formula; space group; case; method; remark; result
Y5Sb3 (yttrium antimonide); #193; neutral Y monovacancy, yttrium-rich environment; DFT (PBEsol); -; ΔEf 1.3 eV
MgBeSn2As4; I-4; interstitial Mg; r2SCAN+rVV10, against HSE06's band edges; -; "donor depth below Ec 0.30 eV; distance of the deepest charge transition level from the closer band edge 0.30 eV"
CsEr6CI12; #148; -; hybrid DFT (HSE06); 4f levels left out; calculated energy band gap 1.0 eV
BaCu9Sn4; I4/mcm; (001) surface; DFT (r2SCAN); -; work function 3.0 eV
Zr-Co-Ga compound ZrCoGa; #189; (11-21) surface; RPBE; -; RPBE molecular adsorption energy of N2 -0.74 eV
Ir8As23N; #6; -; hybrid DFT (HSE06); -; "ρ 9.14 g/cc; ΔE vs. competing phases 109 meV per atom"
CuPtSbS2; #36; -; hybrid DFT (HSE06); -; calculated energy band gap 0.4 eV
BaTi5O11 (barium titanium oxide); #14; Lu-on-Ti substitution; the study of a defect (r2SCAN, against HSE06's band edges); -; formation energy of the defect with the Fermi level at mid-gap, under growth conditions that favour it 1.35 eV
LaAuZnP2 (lanthanum gold zinc phosphide); #8; (10-1) surface; DFT (r2SCAN); -; surface energy σ 0.6 J/m2
Pt2SeS; #115; -; DFT (r2SCAN); -; magnetic moment per atom 0.0 μB per atom
Hf2Zr2O (hafnium zirconium oxide); #123; (111) surface; DFT (r2SCAN); -; work function 4.2 eV
Y5Si2Te2; #64; -; DFT (r2SCAN); -; "ρ 5.39 g/cc; ΔE vs. competing phases 45 meV per atom; crystal binding energy relative to isolated atoms 4.98 eV atom⁻¹; DOS(EF) 0.60 per eV per atom"
DyBiBr6 (dysprosium bismuth bromide); #5; -; r2SCAN+rVV10; -; "ρ 5.08 g/cc; ΔE vs. competing phases 1 meV per atom"
HgZn2Te3 (mercury zinc telluride); #44; -; the study of doping limits (r2SCAN+rVV10, against HSE06's band edges); -; "p-type pinning energy relative to the VBM -0.42 eV; n-type doping limit (E_CBM − EF) 0.316 eV"
Hf-Zn-Al compound Hf2Zn3Al; #25; -; DFT (r2SCAN); -; magnetic moment per atom 0.0 μB per atom
FeAlO4 (iron aluminum oxide); #14; -; DFT (r2SCAN); -; atomic volume 9 Å3/atom